ThCr2Si2-type BaRu2As2 (space group I4/mmm) by r²SCAN => electronic density of states near the Fermi level (within about 0.4 eV) 0.361 states/eV per atom
Ge2SiC (space group R3m, No. 160) by rev-vdW-DF2 => electronic density of states near the Fermi level (within about 0.4 eV) 0.139 states/eV per atom
TiAuIn2 (space group P4/mmm, No. 123) by LDA => electronic density of states near the Fermi level (within about 0.4 eV) 0.568 states/eV per atom
strontium disilicide (space group R-3m, No. 166), substitutional K impurity at the Sr site (K_Sr), substituted fraction x = 1/8 by HSE06 => electronic density of states near the Fermi level (within about 0.4 eV) 0.117 states/eV per atom
Mn6Al11Tl (space group P-1, No. 2), far configuration by LDA (remark: not the ground state) => electronic density of states near the Fermi level (within about 0.4 eV) 0.548 states/eV per atom, electron spin polarization in an energy window around EF -34.40 %, M_tot per cell 25.86 μB, largest atomic spin magnetic moment 2.537 μB
Zr2Ti3Si4 (space group P2_1/c, No. 14), substitutional In impurity at the Si site (In_Si) (next to 1 Si, 5 Ti and 3 Zr), substituted fraction x = 1/16 by r2SCAN+SOC => electronic density of states near the Fermi level (within about 0.4 eV) 0.613 states/eV per atom
SrRh2 (space group P6_3/mmc, No. 194), substitutional Ag impurity at the Rh site (Ag_Rh) (site 1 of 2), 4.17% Ag substitution by HSE06 => electronic density of states near the Fermi level (within about 0.4 eV) 0.580 states/eV per atom
AuAl (space group Pnma, No. 62), substitutional Ga impurity at the Au site (Ga_Au), 6.25% Ga substitution by MS0 (remark: doubtful: the cells may differ in a second way, such as a distortion that only some of them made, so their differences needn't come from the stated change) => electronic density of states near the Fermi level (within about 0.4 eV) 0.215 states/eV per atom
Hf2Nb2CN3 (space group P2/m, No. 10), neutral antisite N on the C sublattice (N_C), simulation box of 32 atoms by PBEsol => electronic density of states near the Fermi level (within about 0.4 eV) 0.379 states/eV per atom
MgCuIn4 (space group I4/mcm, No. 140), substitutional Li impurity at the Mg site (Li_Mg), substituted fraction x = 1/4 by HSE06 (remark: doubtful) => electronic density of states near the Fermi level (within about 0.4 eV) 0.282 states/eV per atom
Y8CP3Se3 (space group R-3m, No. 166) by r²SCAN => electronic density of states near the Fermi level (within about 0.4 eV) 0.457 states/eV per atom
Sc3RuGa2Al3 (space group P31m) by HISS => electronic density of states near the Fermi level (within about 0.4 eV) 0.377 states/eV per atom